With HSE06 ΔSCF on r2SCAN+rVV10 geometries, we obtain for a surface Hf atom (bonded to 6 O and H; 1.9 Å below the adsorbate-free surface's top heavy atom) beside intact adsorbed B2H6 on hydroxylated m-HfO2(-111) with terminal and bridging OH coverages of 2.3 and 2.3 nm⁻² (surface coverage 0.76 nm⁻²) (remark: its lab check passed, but had no case like this; its calibration, in a metal, may not carry over; at best metastable, as a reacted form is lower; less sure for a transition metal in a compound) a Hf 4f7/2 core-electron binding energy (CEBE) from the adsorbate-free substrate's vacuum level on a scale anchored to one measured line of 21.50 eV.

With r2SCAN with a full core hole, we obtain for an O atom (of a hydroxyl; neighbours Zn at 2.05 Å (which has 5 O), In at 2.21 Å (5 O), In at 2.37 Å (6 O); H at 0.981 Å; 0.98 Å from the defect) at interstitial H (charge +1; as a hydroxyl; nearest metals In at 2.6 Å, In at 2.6 Å, Zn at 2.8 Å, In at 2.8 Å and Zn at 3.0 Å) in reduced-density amorphous InGaZnO4 (ρ = 4.75 g cm⁻³) (remark: such values missed their lab check; a learned potential made the glass) a ΔE_onset (O K-edge XAS, relative to the same atom without the defect) of 1.80 eV and an O K-edge absorption centroid shift relative to the same atom without the defect of 0.73 eV.

With rev-vdW-DF2, we obtain for the reaction CH3C(C)C(CH)CH3* → CH3C(C)C(C)CH3* + H* on Ru(10-11) (remark: this method missed its lab check) a transition-state energy relative to the adsorbed reactant of 0.43 eV.

With DD-RSH-CAM, we obtain for Ru at an interstitial site in GaP (remark: a lower state may be missing; less sure for a partly filled d or f shell; this method missed its lab check) a trap level E_t − E_v (+/2+) of 0.48 eV, a trap depth E_c − E_t (+/2+) of 1.83 eV, a trap level E_t − E_v (0/+) of 0.93 eV and a trap depth E_c − E_t (0/+) of 1.38 eV.

With scalar-relativistic MP2, we obtain for an isolated C⁰–Mg⁰ atom pair (lowest state found, E(AB) − E(A) − E(B)) (remark: not checked against measurements) an interaction energy at a separation of 0.7 Å of 76.83 eV, an interaction energy at a separation of 0.8 Å of 49.71 eV, an interaction energy at a separation of 0.9 Å of 33.86 eV, an interaction energy at a separation of 1 Å of 23.79 eV, an interaction energy at a separation of 1.1 Å of 16.84 eV and an interaction energy at a separation of 1.2 Å of 11.82 eV.

Calculations on an isolated As⁰–Kr⁰ atom pair (lowest state found, E(AB) − E(A) − E(B)) with scalar-relativistic CCSD(T) (remark: not checked against measurements) yield an interaction energy at a separation of 1.2 Å of 68.60 eV, an interaction energy at a separation of 1.3 Å of 46.80 eV, an interaction energy at a separation of 1.4 Å of 32.01 eV, an interaction energy at a separation of 1.5 Å of 21.99 eV, an interaction energy at a separation of 1.6 Å of 15.23 eV and an interaction energy at a separation of 1.8 Å of 7.609 eV.

Calculations on an O atom (bonded to 1 Ga and 2 Zn at 1.84 to 2.00 Å) in amorphous Ga-Zn mixed oxide with a molar Ga-to-Zn ratio of 1:1 (defect-free, melt-quenched sample 1) with LAK on r2SCAN geometries (remark: such values missed their lab check; a learned potential made the glass) yield a nuclear quadrupole coupling constant C_Q of ¹⁷O of 4.96 MHz.

Calculations on Cl→Ru substitution (Cl in place of Ru) at the Σ3 (111)[1-10] symmetric tilt GB in CsCl-structure RuAl (solute on the Ru site 1.2 Å away from the interface plane, boundary area of 0.62 nm² per solute atom) with DFT (r2SCAN) (remark: not checked against measurements) yield a bulk-to-segregation-site energy difference for the solute, substitutional in bulk RuAl as reference (negative = exothermic segregation) of -0.89 eV.

With optB88-vdW//r2SCAN+rVV10, we obtain for the reaction O-[C3H9Si]* + HfCl4 → O-HfCl3* + [C3H9Si]Cl at a full inhibitor layer of (dimethylamino)trimethylsilane (bound by SiMe3(NMe2) + H* → SiC3H9* + C2H7N; 2.7 per nm²) on a-MoO3 with 4.1 OH/nm² (Mo native oxide model) (1.46 nm² periodic slab model) (remark: not checked against measurements; one patch of a glass that a learned potential made) an E(adsorbed products) − E(separated reactants) of 0.46 eV and a reaction energy from the separated reactants to the separated products of 0.23 eV.

Calculations on a shorted capacitor of wurtzite Al0.67Sc0.33N (0001) between Pt(111) electrodes (8 cation planes thick, ordered alloy with zigzag chains of the rarer cation, at +1% biaxial strain, fcc Pt strained to fit the film, abrupt single-domain model, at the interface that the polarization points away from) with r2SCAN+rVV10 (remark: not checked against measurements) yield an areal number density of film Al to electrode Pt contacts of 21.3 per nm², a shortest Al(film)–Pt(electrode) distance of 3.01 Å and a mean interfacial bond length between film Al and electrode Pt of 3.04 Å.

Calculations on the reaction GeH2(g) + Cl* → GeH2Cl* (insertion in a surface bond) at a surface Ge atom next to Ge on Cl-terminated Si(001)-(2×1) (2.36 nm² simulation cell) with transition-state theory on ωB97M-V//r2SCAN+rVV10 with a CCSD(T) cluster correction (remark: not checked against measurements; a barrierless path may exist) yield a common logarithm of the rate constant in s⁻¹ for the adsorbed reactant to cross the barrier at 800 °C of 11.8 and a common logarithm of the rate constant in s⁻¹ for the adsorbed reactant to cross the barrier at 1000 °C of 11.9.

With r2SCAN ΔSCF, we obtain for Au on Si's site next to S on Si's site in diamond cubic Si (Fd-3m) (charge -1, atom: Si with 3 Si at 2.32 to 2.34 Å and 1 Au at 2.34 Å, 2.3 Å from the defect) (remark: such values missed their lab check; one k-point can split like atoms by about 0.3 eV; the frozen core may make Si's shifts 10 to 20% too large) a Si 2p core-level binding energy shift from the defect-free crystal of -1.04 eV, an initial-state component of the silicon 2p XPS chemical shift, referenced to the defect-free host of -1.00 eV and a ΔE_B(Si 2p) due to final-state effects (vs. the pristine host) of -0.04 eV.